DFT results

HSE06 gives the (101) surface of EuFe2Si2 (space group I4/mmm, #139) (10.9 Å film) a calculated energy gap of 0.00 eV.
mBEEF predicts that CrRh (space group Cmmm, #65) has a calculated energy gap of 0.00 eV.
HSE06 predicts that the (010) surface of InGaTe3 (space group Cc, #9) (6.4 Å film) has a surface energy per unit area of 0.23 J/m².
PBEsol gives Si-site P (PSi) (site 5 of 7) in ordered Ge0.0625Si0.9375 (space group R3, #146) (1 in 30) an energy of substitution of -0.14 eV.
HSE06 predicts that the (001) surface of AgTeF6 (space group Fm-3m) (8.6 Å film) has a D(E) averaged from about 0.2 eV below to about 0.2 eV above E_F of 0.285 states/eV per atom.
HSE12s predicts that the (110) surface of Rb2AgRhCl6 (space group Fm-3m, #225) (14.0 Å film) has a calculated minimum direct energy gap of 2.318 eV.
HISS predicts that tetragonal YSi2 has a D(E) averaged from about 0.4 eV below to about 0.4 eV above E_F of 0.347 states/eV per atom.
PBEsol gives O-site Cl (Cl_O) in LaVO4 (space group I41/a, #88) (3.12% Cl) a net μ_spin per cell of 1 μ_B and a maximum local spin moment of 0.625 μ_B.
rev-vdW-DF2 gives a neutral vacant Ru site (VRu) in LaRuGe (space group P4/nmm, #129) (24-atom cell) a D(E) averaged from about 0.4 eV below to about 0.4 eV above E_F of 0.754 states/eV per atom.
LDA predicts that BaZn2AsSb (space group P4/nmm, #129) has a D(E) averaged from about 0.2 eV below to about 0.2 eV above E_F of 0.262 states/eV per atom, a Hill-averaged shear modulus G_H of 27.43 GPa, a Young's modulus (Voigt–Reuss–Hill average) of 71.64 GPa, an elastic stiffness constant C11 of 95.04 GPa, an elastic stiffness constant C12 of 62.33 GPa and an elastic stiffness constant C13 of 33.23 GPa.
HSE06 gives Ta3TiV6Cu2 (space group R3m, #160) a calculated energy gap of 0.00 eV.
PBEsol gives the (001) surface of ZrNi2Ge3 (space group I4/mmm) (11.9 Å film) a D(E) averaged from about 0.2 eV below to about 0.2 eV above E_F of 0.651 states/eV per atom.
r²SCAN predicts that Pt3Ag7 (space group Pmm2, #25) has a D(E) averaged from about 0.2 eV below to about 0.2 eV above E_F of 0.473 states/eV per atom.
PBEsol predicts that a neutral vacant N site (VN) (next to 3 Hf and 2 Zr) in Hf2ZrN4 (space group Cmcm, #63) (42-atom cell) (remark: doubtful) has a net μ_spin per cell of 0.093 μ_B and a maximum local spin moment of 0.003 μ_B.
LDA predicts that Sb substituting for Sn (site 2 of 3) in Sn5Te7 (space group P-3m1) (1 in 15) (remark: doubtful: it includes the strain energy of another functional's geometry) has an energy of substitution of 0.25 eV.
r²SCAN predicts that As-site Co (CoAs) in Cu3AsS4 (space group Pmn21, #31) (1 in 4) has a lattice parameter a of 7.331 Å, a lattice parameter b of 6.358 Å, a c-axis lattice parameter of 6.094 Å, a doped-site bond distance d_avg, averaged over the 4 nearest neighbours of 2.126 Å and a volume change per atom of -1.887 %.
r²SCAN gives Co3Ga2 (space group P4/mmm, #123) (remark: doubtful) a compression modulus of 180 GPa.
MS2 predicts that Ge-site Au (AuGe) in GeS2 (space group I-42d, #122) (1 in 10) has a net μ_spin per cell of 1 μ_B and a maximum local spin moment of 0.111 μ_B.
HSEsol gives a slab model of the (10-10) surface of Mg5Bi (about 8 Å thick ({11-20} on the underlying hexagonal axes)) an electron work function of 3.44 eV.
PBEsol predicts that a neutral In interstitial (In_i) in In3PSb2 (space group P-3m1, #164) (24-atom cell, from the pure elements) has a formation energy E_f of 1.14 eV.
PBEsol+DMFT predicts that Ru4CoAu4 (space group I4/mmm, #139) has a calculated energy gap of 0.00 eV.
PBEsol predicts that Bi substituting for Nb in NbTe4 (space group C2/c) (1 in 6) has an energy of substitution of 2.41 eV.
SevenNet-0 (machine-learned potential) gives SrSO2 (space group Aea2) (remark: doubtful: the cell and its end members may not have kept one structure) a mixing enthalpy with respect to Aea2 SrS3 and Aea2 SrO3 of -560.8 meV per atom.
HSE06+D3(BJ) predicts that a neutral Se vacancy (next to 2 As) in AlAsSe3 (space group C2/m) (30-atom cell) (remark: doubtful: the cell, or its vacuum, may be too small for this result) has a calculated maximum gap around the Fermi energy of 0.401 eV and a calculated energy gap between occupied and unoccupied states of 0.256 eV.